1. hexagonal Sc₄GeSiN₂ (P-6m2, #187): DFT (r2SCAN) calculated band gap 0.00 eV
2. monoclinic CrKP₂SeS₆ (C2, #5): r²SCAN+rVV10 centre of gravity of the occupied Se 4p states with respect to the top of the valence band -2.65 eV, S 3p orbital occupancy per atom 4.6, centre of gravity of the occupied S 3p states with respect to the top of the valence band -2.46 eV
3. Pd8CuAu3 (P1): DFT (r2SCAN) N(EF) 1.07 per eV per atom
4. rhombohedral ULa₆O₁₂ (R-3, #148): DFT (r2SCAN) electron DOS mass mde 24 mₑ, conduction-band effective DOS at 300 K 2.9e+21 cm⁻³, energy separation to the next conduction band 0.69 eV, hole effective mass mh* 5.9 mₑ, density-of-states mass md* for holes 19 mₑ, valence band effective density of states Nv at 300 K 2e+21 cm⁻³